We ran DFT (LDA) on PdAg3 in P6_3/mmc and found that its DOS within ~0.2 eV of E_F is 0.302 states/eV per atom.
We ran vdW-DF-cx on BaPdBi2 in Cmcm (on the lattice of BaPdSb2) and found that its DOS within ~0.2 eV of E_F is 0.302 states/eV per atom.